Calculated properties

DD-PBE0 on HSE06 geometries predicts that a platinum dopant on a germanium site in rutile GeO2 in P42/mnm (charge +1, spin 1/2, about D2h symmetry, nucleus: Ge with 6 O at 1.85 to 1.92 Å, 2.94 Å from the atom with the most spin, mean of 2 alike) has an integrated spin magnetization in the atom's Voronoi volume of -0.001 electrons.
r²SCAN on HSE06 geometries predicts that a complex of a native oxygen interstitial and a silicon dopant on a hafnium site in HfO2 in Pca21 (charge +1, spin 1/2, about C1 symmetry, nucleus: Si with 6 O at 1.72 to 1.89 Å, part of the defect, 1.81 Å from the atom with the most spin) (remark: the electron may be partly the host's own) has an integrated spin magnetization in the atom's Voronoi volume of -0.006 electrons.
HSE06 gives a complex of the hydrogen interstitial and a substitutional silver impurity in diamond cubic Si (charge 0, spin 1, about C3v symmetry, nucleus: Si with 4 Si at 2.34 to 2.36 Å, 5.81 Å from the atom with the most spin, mean of 3 alike) (remark: not fully relaxed) an integrated spin magnetization in the atom's Voronoi volume of 0.011 electrons, a s-orbital spin population in the atom's PAW sphere of 0.001 electrons and a local p-channel spin population (PAW-sphere projection) of 0.004 electrons.
PBEsol on HSE06 geometries gives a chromium dopant on a silicon site in zinc-blende SiGe (an ordered alloy, charge -1, spin 3/2, about C3v symmetry, nucleus: Si with 4 Ge at 2.40 Å, 7.85 Å from the atom with the most spin, mean of 6 alike) (remark: may be spin-contaminated) an integrated spin magnetization in the atom's Voronoi volume of -0.003 electrons.
r²SCAN on HSE06 geometries gives a complex of a carbon dopant on a nitrogen site and a carbon dopant on a nitrogen site in zinc-blende BN (charge -1, spin 1/2, about C2v symmetry, nucleus: C with 4 B at 1.56 to 1.62 Å, part of the defect and with the most spin, mean of 2 alike) an integrated spin magnetization in the atom's Voronoi volume of 0.241 electrons.
PBEsol on HSE06 geometries gives F on O's site next to La on Al's site in α-Al2O3 in R-3c (charge 0, spin 1/2, about C1 symmetry, nucleus: Al with 5 O at 1.78 to 2.07 Å, 2.79 Å from the atom with the most spin) (remark: this charge is never the stable one) an integrated spin magnetization in the atom's Voronoi volume of 0.049 electrons.
PBEsol on HSE06 geometries gives a complex of a zirconium dopant on a silicon site and a tin dopant on a silicon site in quartz (SiO2) in P3221 (charge +1, spin 1/2, about C1 symmetry, nucleus: Si with 4 O at 1.60 to 1.61 Å, 3.38 Å from the atom with the most spin) an integrated spin magnetization in the atom's Voronoi volume of 0.000 electrons.
r²SCAN on HSE06 geometries gives a chromium dopant on a silicon site in Si2N2O in Cmc21 (charge +1, spin 1/2, about C1 symmetry, nucleus: Si with 1 O at 1.61 Å and 3 N at 1.70 to 1.77 Å, 3.0 Å from the atom with the most spin) an integrated spin magnetization in the atom's Voronoi volume of 0.009 electrons.
r²SCAN on HSE06 geometries gives a complex of a tantalum dopant on a hafnium site and a magnesium dopant on a hafnium site in ZrHfO4 in Pc (polar orthorhombic phase, Hf and Zr in alternate (001) planes, charge 0, spin 1/2, about C1 symmetry, nucleus: Ta with 7 O at 1.87 to 2.26 Å, part of the defect, 3.76 Å from the atom with the most spin) an integrated spin magnetization in the atom's Voronoi volume of 0.000 electrons.
r²SCAN on HSE06 geometries gives Ta on Sn's site next to a vacancy of Sn in rutile SnO2 in P42/mnm (charge -2, spin 1/2, about C1 symmetry, nucleus: Sn with 6 O at 1.97 to 2.10 Å, 5.07 Å from the atom with the most spin) an integrated spin magnetization in the atom's Voronoi volume of 0.000 electrons.
HSE06 gives a complex of a vacant phosphorus site and a magnesium dopant on an indium site in ZB InP (charge +1, spin 1/2, about C3v symmetry, nucleus: In with 4 P at 2.55 to 2.59 Å, 4.02 Å from the atom with the most spin, mean of 6 alike) (remark: this charge is never the stable one) an integrated spin magnetization in the atom's Voronoi volume of 0.006 electrons, a s-orbital spin population in the atom's PAW sphere of 0.002 electrons, a local p-channel spin population (PAW-sphere projection) of 0.003 electrons and a d-orbital spin population in the atom's PAW sphere of 0.001 electrons.
HSE06 predicts that vanadium (V, which isn't a vacancy) on Si's site next to interstitial H in 4H-SiC in P63mc (4H polytype, charge +1, spin 1/2, on the quasi-cubic site of Si, about C1 symmetry, nucleus: Si with 4 C at 1.85 to 1.95 Å and 1 V at 2.58 Å, 2.58 Å from the atom with the most spin) has an integrated spin magnetization in the atom's Voronoi volume of 0.008 electrons, a s-orbital spin population in the atom's PAW sphere of 0.001 electrons, a local p-channel spin population (PAW-sphere projection) of -0.001 electrons and a d-orbital spin population in the atom's PAW sphere of 0.004 electrons.
r²SCAN on HSE06 geometries gives a complex of a vacant oxygen site and a magnesium dopant on a zirconium site in monoclinic ZrO2 (charge -1, spin 1/2, on the O site with 3 Zr at a mean 2.09 Å, about C1 symmetry, nucleus: Zr with 6 O at 2.04 to 2.26 Å, with the most spin) an integrated spin magnetization in the atom's Voronoi volume of 0.360 electrons.
HSE06 predicts that a complex of a titanium dopant on a silicon site and a phosphorus dopant on a silicon site in beta-Si3N4 (charge -2, spin 1/2, about C1 symmetry, nucleus: Si with 4 N at 1.67 to 1.75 Å, 3.1 Å from the atom with the most spin) has an integrated spin magnetization in the atom's Voronoi volume of 0.004 electrons, a s-orbital spin population in the atom's PAW sphere of 0.002 electrons and a local p-channel spin population (PAW-sphere projection) of 0.002 electrons.
PBEsol on HSE06 geometries gives a complex of a tin dopant on a gallium site and an iron dopant on a gallium site in beta-Ga2O3 in C2/m (charge +1, spin 5/2, on the Ga site with 6 O at a mean 2.00 Å and the Ga site with 6 O at a mean 2.00 Å, about C1 symmetry, nucleus: Sn with 6 O at 2.01 to 2.10 Å, part of the defect, 3.19 Å from the atom with the most spin) an integrated spin magnetization in the atom's Voronoi volume of 0.001 electrons.
r²SCAN on HSE06 geometries predicts that a substitutional chromium impurity in cubic diamond (C) (charge -1, spin 1/2, about D2d symmetry, nucleus: C with 4 C at 1.54 to 1.56 Å, 2.96 Å from the atom with the most spin, mean of 4 alike) has an integrated spin magnetization in the atom's Voronoi volume of 0.000 electrons.
PBEsol on HSE06 geometries predicts that P on Si's site next to Ti on Hf's site in HfSiO4 in I41/amd (charge -2, spin 1/2, about C1 symmetry, nucleus: Si with 4 O at 1.62 to 1.63 Å, 3.46 Å from the atom with the most spin) has an integrated spin magnetization in the atom's Voronoi volume of 0.002 electrons.
r²SCAN on HSE06 geometries gives the zinc interstitial in diamond-cubic Ge (at the measured lattice, charge +1, spin 1/2, about Td symmetry, nucleus: Ge with 4 Ge at 2.45 to 2.51 Å and 1 Zn at 2.87 Å, 2.87 Å from the atom with the most spin, mean of 6 alike) (remark: probably depends on the cell's size) an integrated spin magnetization in the atom's Voronoi volume of 0.010 electrons.
PBEsol on HSE06 geometries gives a complex of a vacant gallium site and a sulfur dopant on a phosphorus site in zinc-blende GaP in F-43m (charge 0, spin 1, about C3v symmetry, nucleus: Ga with 4 P at 2.34 to 2.37 Å, 2.34 Å from the atom with the most spin, mean of 3 alike) an integrated spin magnetization in the atom's Voronoi volume of 0.008 electrons.
DD-PBE0 on HSE06 geometries gives As on Ga's site next to Ga on As's site in zinc-blende GaAs in F-43m (charge +1, spin 1/2, about Cs symmetry, nucleus: Ga with 4 As at 2.45 to 2.47 Å, 6.17 Å from the atom with the most spin, mean of 2 alike) (remark: probably depends on the cell's size; sensitive to the k-mesh) an integrated spin magnetization in the atom's Voronoi volume of 0.018 electrons.
DD-PBE0 on HSE06 geometries gives a complex of a manganese dopant on a gallium site and a cadmium dopant on a gallium site in wurtzite GaN in P63mc (charge -1, spin 2, about Cs symmetry, nucleus: Mn with 4 N at 1.87 to 2.01 Å, part of the defect and with the most spin) an integrated spin magnetization in the atom's Voronoi volume of 3.758 electrons.
HSE06 gives a complex of the hydrogen interstitial and a calcium dopant on an yttrium site in cubic Y2O3 in Ia-3 (charge -1, spin 1/2, on the Y site with 6 O at a mean 2.28 Å, about C1 symmetry, nucleus: Y with 6 O at 2.24 to 2.33 Å and 1 H at 2.32 Å, 2.32 Å from the atom with the most spin) (remark: this charge is never the stable one) an integrated spin magnetization in the atom's Voronoi volume of -0.005 electrons, a s-orbital spin population in the atom's PAW sphere of -0.002 electrons, a local p-channel spin population (PAW-sphere projection) of -0.004 electrons, a d-orbital spin population in the atom's PAW sphere of -0.005 electrons and a f component of the site's PAW-sphere spin magnetisation of 0.004 electrons.
r²SCAN on HSE06 geometries predicts that Mg on Al's site next to Zn on Al's site in wurtzite AlN in P63mc (charge -1, spin 1/2, about Cs symmetry, nucleus: N with 4 Al at 1.88 to 1.90 Å, 2.95 Å from the atom with the most spin, mean of 2 alike) has an integrated spin magnetization in the atom's Voronoi volume of 0.027 electrons.
r²SCAN on HSE06 geometries gives a complex of the hydrogen interstitial and a gallium dopant on a titanium site in rutile TiO2 in P42/mnm (charge -1, spin 1/2, about C1 symmetry, nucleus: Ti with 6 O at 1.95 to 2.04 Å, with the most spin) an integrated spin magnetization in the atom's Voronoi volume of 0.488 electrons.
r²SCAN on HSE06 geometries predicts that a complex of a gallium dopant on an indium site and a gallium dopant on an indium site in bixbyite In2O3 in Ia-3 (charge +1, spin 1/2, on the In site with 6 O at a mean 2.18 Å and the In site with 6 O at a mean 2.19 Å, about C1 symmetry, nucleus: Ga with 5 O at 1.90 to 2.06 Å, part of the defect, 2.75 Å from the atom with the most spin) has an integrated spin magnetization in the atom's Voronoi volume of -0.006 electrons.
PBEsol on HSE06 geometries predicts that Mn on Ga's site in InGaZnO4 in P2/m (Ga and Zn ordered in rows, charge -1, spin 5/2, about Cs symmetry, nucleus: Zn with 4 O at 1.93 to 2.01 Å, 3.33 Å from the atom with the most spin, mean of 2 alike) has an integrated spin magnetization in the atom's Voronoi volume of 0.008 electrons.
DD-PBE0 on HSE06 geometries gives a complex of a native oxygen interstitial and an yttrium dopant on a lanthanum site in hexagonal La2O3 in P-3m1 (charge -1, spin 1/2, about Cs symmetry, nucleus: La with 7 O at 2.28 to 2.77 Å, 4.65 Å from the atom with the most spin) (remark: this charge is never the stable one) an integrated spin magnetization in the atom's Voronoi volume of 0.002 electrons.